{"compound": "Mo(CH3)F4* → MoF4* + CH3* on Mo(110)", "method": "rev-vdW-DF2", "remark": "this method puts whole depositions too far uphill", "reaction energy (each species adsorbed separately) [eV]": -0.88}
{"compound": "methylated amorphous SiO2 as a model for SiOCH, with 2.8 Si–CH3 nm⁻² and 1.4 OH nm⁻²", "system": "reaction O-H* + Ru(dmbd)(CO)3 → O-Ru(CO)3(dmbd·H)* (Ru(dmbd)(CO)3 = tricarbonyl(2,3-dimethylbutadiene)ruthenium) at a full inhibitor layer of (dimethylamino)trimethylsilane (bound by SiMe3(NMe2) + H* → SiC3H9* + C2H7N; 0.7 per nm²), simulation cell cross-section 1.45 nm²", "method": "rev-vdW-DF2//r2SCAN+rVV10", "remark": "not checked against measurements; one patch of a glass that a learned potential made; the slab may have a lower form", "reaction energy (from the separated reactants to the adsorbed products) [eV]": 0.29}
{"compound": "Cl-terminated Si(111) with one Cl per top-layer Si atom", "system": "etch step (*Si)2SiCl2 → the surface without it + SiCl2(g) (SiCl2 leaving; once the site has reacted with 1 Cl2), 1.15 nm^2 surface supercell", "method": "HSE06-D3(BJ)//r2SCAN+rVV10", "remark": "r2SCAN+rVV10 missed its lab check on desorption; an adsorbed atom starts beneath the surface; includes the strain of a crowded layer", "reaction energy (to the separated products) [eV]": 0.81}
{"compound": "dissociation step Mo(HCl)NCl(ad) → MoNCl(ad) + HCl(ad) on β-Mo2N(001) with mixed Mo/N termination", "method": "r2SCAN+rVV10//rev-vdW-DF2", "remark": "this method puts whole depositions too far uphill", "reaction energy (each species adsorbed separately) [eV]": -0.15}
{"compound": "bare Ru(0001) surface", "system": "reaction MoOF4 → MoF4* + O*, simulation cell cross-section 1.01 nm²", "method": "optB88-vdW//r2SCAN+rVV10", "remark": "not checked against measurements; a structure isn't fully relaxed; its electronic state is in doubt", "reaction energy (from the separated reactants to the adsorbed products) [eV]": -1.67}
{"compound": "the reaction NH2* → NH* + H* on Cu(111)", "method": "optB88-vdW//rev-vdW-DF2", "remark": "not checked against measurements", "reaction energy (each species adsorbed separately) [eV]": 0.45}
{"compound": "reaction Ta((CH3)3CN)(N(CH3)2)2(NH2)* → Ta((CH3)3CN)(N(CH3)2)2(NH)* + H* on N-terminated ε-TaN(10-11)", "method": "RPBE//rev-vdW-DF2", "remark": "this method puts whole depositions too far uphill", "reaction energy (each species adsorbed separately) [eV]": -1.90}
{"compound": "the reaction CH2CH2OH* → CH2CHOH* + H* on Pt(111)", "method": "RPBE//rev-vdW-DF2", "remark": "not checked against measurements", "reaction energy (each species adsorbed separately) [eV]": -0.28}
{"compound": "amorphous HfO2 with 6.7 OH per nm²", "system": "reaction [C4H9S]* + HfCp2Me2 → Me* + [C4H9S]Hf(C5H5)2Me (HfCp2Me2 = bis(cyclopentadienyl)dimethylhafnium) at a full inhibitor layer of butanethiol (bound by BuSH + OH* → C4H9S* + H2O; 3.3 per nm²), 1.19 nm² cell", "method": "optB88-vdW//r2SCAN+rVV10", "remark": "not checked against measurements; one patch of a glass that a learned potential made; the separated products may be too high", "reaction energy (from the separated reactants to the separated products) [eV]": 0.46}
{"compound": "bond-breaking step that turns adsorbed CH2C(NH2)NH2 into adsorbed CH2C(NH)NH2 plus hydrogen adatom on Ni/Si-terminated NiSi(111)", "method": "r2SCAN+rVV10//rev-vdW-DF2", "remark": "not checked against measurements", "reaction energy (each species adsorbed separately) [eV]": -0.55}
{"compound": "TiI* ⟶ Ti* + I* dissociation on the Si-terminated (111) facet of TiSi2 (C54 phase)", "method": "r2SCAN+rVV10//rev-vdW-DF2", "remark": "this method puts whole depositions too far uphill", "reaction energy (each species adsorbed separately) [eV]": 0.83}
{"compound": "amorphous HfAl2O5", "system": "reaction Hf-O + HF → Hf-F + H-O of one molecule with one Hf-O bond, at one 2.29 Å bond picked as typical, with the attacked Hf bonded to 7 O, and the leaving O to 3 Hf at angles of 94° and 103° to the bond", "method": "rev-vdW-DF2 on r2SCAN+rVV10 geometries", "remark": "the same calculation in r2SCAN+rVV10 missed its lab check on reaction energies; a learned potential made the glass; other bonds change too; the search is unsure in glasses with a metal; the molecule falls apart with no barrier", "reaction energy (from the free gas and the empty glass, negative if favourable) [eV]": -0.35}